Pb3CdTe4 (R-3m), (11-20) surface, 6.7 Å film / HSE06 / E$_{vac}$ − E$_{CBM}$: 4.14 eV
CuIr, (110) thin film, thickness ≈ 8 Å, indexed as {110} in the underlying tetragonal cell / GGA-PBEsol / mean density of states in a window of roughly ±0.2 eV centred on E$_{F}$: 1.107 states/eV per atom
Ruddlesden-Popper Ba2ZrO4 (I4/mmm), Cs substituting for Ba, 1 in 10 / r²SCAN (remark: doubtful) / net magnetic moment of the simulation cell (spin only): 1 Bohr magnetons
BaMgIn3 (I4mm), neutral C interstitial, 25-atom cell / GGA-PBEsol / mean density of states in a window of roughly ±0.4 eV centred on E$_{F}$: 0.416 states/eV per atom
AuC$_{2}$Rb (110) (P4/mmm, No. 123), 15.8 Å thick film / HSE06 / calculated electronic band gap: 2.97 eV
IrPtZnZr (100) (I$\bar{4}$m2, No. 119), 4.1 Å thick film / MGGAC / mean density of states in a window of roughly ±0.2 eV centred on E$_{F}$: 0.514 states/eV per atom
β-wolfram / WC / mean density of states in a window of roughly ±0.4 eV centred on E$_{F}$: 0.411 states/eV per atom
ordered Ba$_{0.5}$Sr$_{0.5}$F (R$\bar{3}$m, No. 166) / GGA-PBEsol (remark: without LO-TO splitting) / highest phonon wavenumber at q = 0 (without LO–TO splitting): 281 cm^-1
Sb$_{2}$SnSr$_{2}$ (100) (P4/mbm, No. 127), 12.3 Å thick film / MS-B86bl (remark: doubtful) / workfunction: 2.77 eV
CSiZr$_{2}$ (100) (Pmn2$_{1}$, No. 31), 9.6 Å thick film / TM (remark: doubtful: it includes the strain energy of another functional's geometry) / surface formation energy: 1.84 J m⁻²
H$_{16}$Mg$_{7}$Ti (Fm$\bar{3}$m, No. 225) / TPSS / mean density of states in a window of roughly ±0.4 eV centred on E$_{F}$: 0.091 states/eV per atom / largest local spin magnetic moment μ$_{spin}$: 1.118 Bohr magnetons
HgTe$_{3}$Zn$_{2}$ (Cm, No. 8), Sb$_{Te}$ (site 1 of 6), substituted fraction x = 1/18 / r²SCAN / cell parameter a: 16.49 Å / b-axis length: 4.364 Å / unit-cell edge length c: 10.62 Å / ⟨d⟩ from the doped site to its 4 NNs: 2.662 Å / change in average atomic volume: -0.308 %
α-yttrium dicarbide, W$_{Y}$, substituted fraction x = 1/16 / WC / mean density of states in a window of roughly ±0.4 eV centred on E$_{F}$: 0.260 states/eV per atom
AsGa$_{9}$In$_{15}$Se$_{11}$Te$_{12}$ (P31m, No. 157) / HSE06+D3(BJ) (remark: doubtful: the moment doesn't fit the electron count, so bands are partly filled on this k-mesh) / largest local spin magnetic moment μ$_{spin}$: 0.139 Bohr magnetons
HfPd$_{3}$ (Pm$\bar{3}$m, No. 221) / MS-PBEl (remark: doubtful) / mean density of states in a window of roughly ±0.4 eV centred on E$_{F}$: 0.402 states/eV per atom
Ca$_{3}$InRh$_{8}$ (R3m, No. 160) / BEEF-vdW / mean density of states in a window of roughly ±0.4 eV centred on E$_{F}$: 1.018 states/eV per atom
tetragonal lead(II) titanate (P4mm, No. 99) / DD-PBE0 / calculated largest gap near E$_{F}$: 2.862 eV / calculated HOMO-LUMO energy gap ΔE$_{HL}$: 2.862 eV
La$_{7}$Sr (Immm, No. 71) / HISS / mean density of states in a window of roughly ±0.2 eV centred on E$_{F}$: 1.296 states/eV per atom
AlNbTiW (110) (F$\bar{4}$3m, No. 216), 11.2 Å thick film / vdW-DF3-opt2 (remark: doubtful: it includes the strain energy of another functional's geometry) / surface formation energy: 2.39 J m⁻²
WCo5Pt6 (Cmmm) / GGA-PBEsol / atomic volume: 13.3 Å³/atom
GaO$_{3}$V (P6$_{3}$/mmc, No. 194), In$_{Ga}$, substituted fraction x = 1/8 / HSE06 (remark: doubtful) / calculated largest gap near E$_{F}$: 2.044 eV
CaMgP$_{2}$Sr (Cmc2$_{1}$, No. 36) / GGA-PBEsol / bulk modulus: 48 GPa
Au$_{2}$BaMgZn$_{2}$ (C2/m, No. 12), neutral O$_{i}$, 24 atoms per supercell, pure elements as reference / GGA-PBEsol / defect formation enthalpy ΔH$_{f}$: -3.22 eV
LaP$_{2}$Y (R$\bar{3}$m, No. 166) / r2SCAN-L / mean density of states in a window of roughly ±0.4 eV centred on E$_{F}$: 0.101 states/eV per atom
V2SnO6 (Cm) / MACE-MPA-0 (machine-learned potential) / atomic volume: 11.8 Å³/atom
CuPd$_{3}$Pt$_{2}$ (101) (P4/mmm, No. 123), 10.7 Å thick film / optB88-vdW (remark: doubtful: it includes the strain energy of another functional's geometry) / surface formation energy: 1.89 J m⁻²
lithium monophosphide (LiP) (P2$_{1}$/c, No. 14), (010) slab, 4.9 Å thick film / GGA-PBEsol (remark: doubtful) / workfunction: 4.07 eV
Ga4As3Sb (P1) / PBEsol+D3(BJ) (remark: doubtful: the k-points may have missed a band edge, or a crossing of bands) / calculated HOMO-LUMO energy gap ΔE$_{HL}$: 0.126 eV
Ba3TiSn2O9 (P-3m1), Pb substituting for Sn, 1 in 4 / revTPSS / calculated largest gap near E$_{F}$: 1.954 eV / calculated HOMO-LUMO energy gap ΔE$_{HL}$: 1.954 eV
B$_{2}$Ta$_{2}$W, (100) thin film, ~12 Å thick, indexed on the ordered crystal's axes, outermost Ta replaced by Ti / HSE06 / calculated electronic band gap: 0.00 eV
Ag$_{3}$Au$_{2}$Mg$_{4}$ (P$\bar{3}$m1, No. 164), neutral V$_{Ag}$ (14-fold site), 36 atoms per supercell, pure elements as reference / rMS-RPBEl (remark: doubtful: it includes the strain energy of another functional's geometry) / defect formation enthalpy ΔH$_{f}$: 0.60 eV
Hf4AlGaS (P-1) / r²SCAN / atomic volume: 18.8 Å³/atom